RPBE at r²SCAN's lattice predicts that a N–H defect pair (N$_\text{O}$–H$_\text{i}$) in corundum (aluminum oxide) (charge 0, C1 symmetry, local vibrational mode: the highest of 3, mainly a stretch of N-H) has a harmonic vibrational frequency of 3301 cm-1.

r²SCAN+rVV10 predicts that the band of the antisymmetric Si-N stretch of NH bonded to two Si (one mode per cell) at the reacting site before the step N-H* + Hf(OMe)4 → N-Hf(OMe)3* + MeOH on β-Si$_{3}$N$_{4}$(0001) with 6.0 NH$_{2}$/nm² and 6.0 NH/nm² (1.5 nm² cell) (remark: such values missed their lab check in r2SCAN+rVV10; less sure, as it couples to atoms that were held) has a harmonic frequency of 950 cm-1.

r²SCAN predicts that a vacancy–H defect pair (V$_\text{Al}$–H$_\text{i}$) in wurtzite aluminum nitride (space group P6$_{3}$mc) (charge -2, Cs symmetry, local vibrational mode: the 2nd highest of 3, a bend or wag of H across its bond to N) has a harmonic vibrational frequency of 1017 cm-1 and a ν̃_harm (¹⁴N → ¹⁵N at an N 1.03 Å from the defect H) of 1013 cm-1.

r²SCAN predicts that a vacancy–H defect pair (V$_\text{N}$–H$_\text{i}$) in wurtzite gallium(III) nitride (space group P6$_{3}$mc) (charge 0, Cs symmetry, local vibrational mode: the highest of 3, an asymmetric Ga-H-Ga stretch) (remark: rough, as the stretch pulls hard on its neighbours) has a harmonic vibrational frequency of 1788 cm-1 and a harmonic frequency with the defect's H replaced by D of 1276 cm-1.

r²SCAN+rVV10 predicts that the band of the skeletal bend at Si bonded to two C, N and O (the lower in wavenumber of 2 such; 2 modes per cell) at the reacting site after the step O-H* + SiMe2(NMe2)2 → O-SiMe2(NMe2)* + HNMe2 on hydroxylated monoclinic HfO2(-111), with 2.3 terminal OH and 2.3 bridging OH per nm² (1.3 nm² cell) (remark: such values missed their lab check in r2SCAN+rVV10; the product may have lower forms; less sure, as it couples to atoms that were held) has an intensity-weighted mean harmonic frequency of 367 cm-1 and a ν̃_harm with H replaced by ²H of 335 cm-1.

GGA-PBEsol predicts that the band of the Si-H stretch of SiH3 bonded to O (the lower in wavenumber of 2 such; one mode per cell) at the reacting site before the step O-H* + O-SiH3* → (O)2SiH2* + H2 (earlier: SiH3(NiPr2) binds at O-H and loses NiPr2 as HNiPr2) on amorphous SiO$_{2}$ with a surface OH density of 4.1 nm⁻² (1.5 nm² cell) (remark: such values missed their lab check in r2SCAN+rVV10; one small patch, and a learned potential made the glass) has a harmonic frequency of 2129 cm-1.

HSE06 at r²SCAN's lattice predicts that a vacancy–H defect pair (V$_\text{O}$–H$_\text{i}$) in rock-salt magnesia (charge +1, Oh symmetry, local vibrational mode: the only one, 3-fold degenerate) (remark: the H fills the vacancy) has a harmonic vibrational frequency of 1004 cm-1.

GGA-PBEsol gives the band of the bend of GeH bonded to three Ge (2 modes per cell) at the reacting site before the step Ge-H* + SiMe3(NMe2) → Ge-SiMe3* + HNMe2 on H-terminated Ge(100)-(2×1) (one H per dimer atom) (1.3 nm² cell) an intensity-weighted mean harmonic frequency of 527 cm-1.